First-principles data

According to v2-sregTM, Cr1 P2 Ru1 (Pmc2_1) has a density of states within about 0.2 eV of the Fermi energy of 0.753 states/eV per atom.

According to SCAN+rVV10, CsK2RhO2 (I4/mmm) (+3% biaxial strain in the (001) plane) has a computed band gap E_g of 1.7 eV.

According to HSE06, Ag2Zn2AlGaS6 (P1) has an average volume per atom of 21 Å^3/atom.

According to PET-OMat-S (machine-learned potential), Ni2AuTe6 (P-31m) has an average volume per atom of 24 Å^3/atom.

At the HSEsol level, Hg3Zn3Se4Te2 (P3m1) shows a computed band gap E_g of 0.4 eV.

According to PBEsol+DMFT, N2 Ta1 Ti1 Zr2 (Amm2) has a maximum long-time d-shell magnetic moment in the paramagnetic phase of 0.064 Bohr magnetons, an instantaneous d-shell moment (maximum over sites) of 1.499 Bohr magnetons and a quasiparticle mass enhancement 1/Z of 1.044.

At the GGA-PBEsol level, rock-salt ZnO (Fm-3m) (+0.75% uniaxial strain along [001]) shows an E_strained − E_unstrained of 0.141 meV/atom and a uniaxial stress (+ tensile, − compressive) of 1.036 GPa.

According to rev-vdW-DF2, SnO (Pca21) (+3% uniaxial strain along [100]) has a hole conductivity effective mass (directional harmonic mean) of 1.111 m_e, a median photon energy of the optical transitions of 4.241 eV, an E_strained − E_unstrained of 1.747 meV/atom and a uniaxial stress (+ tensile, − compressive) of 1.162 GPa.

At the MACE-MPA-0 (machine-learned potential) level, ScZr3Co8 (R3m) shows an incompressibility of 159 GPa.

At the SevenNet-l3i5 (machine-learned potential) level, Cu2 F8 Sb1 Sr1 (P-1) shows a min. optical phonon freq. at Γ (imag. as negative) of -118.1 1/cm.

According to r²SCAN, SrCd5Bi4 (P-3m1) (+1% uniaxial strain along [11-20]) has a density of states within about 0.2 eV of the Fermi energy of 0.229 states/eV per atom, an E_strained − E_unstrained of 0.215 meV/atom and a uniaxial stress (+ tensile, − compressive) of 0.301 GPa.

At the SevenNet-l3i5 (machine-learned potential) level, Sr2RhZn (P21/m) shows a min. optical phonon freq. at Γ (imag. as negative) of 40.62 1/cm.

At the GAM level, Al1 Ir2 Ti1 (Fm-3m) shows an average volume per atom of 14 Å^3/atom.

According to LDA, O2 Pb1 V1 (R-3m) has an average volume per atom of 14 Å^3/atom.

At the HSE06 level, Lu1 S4 Te2 Y3 (P1) (Cm order) (remark: doubtful: it includes the strain energy of another functional's geometry) shows a relative energy E_rel (reference: C2 ordering) of 0.114 meV/atom.

At the PET-MAD-S 1.6 (machine-learned potential) level, Ca3Ag2Ga (P4/mmm) shows a min. optical phonon freq. at Γ (imag. as negative) of 65.23 1/cm.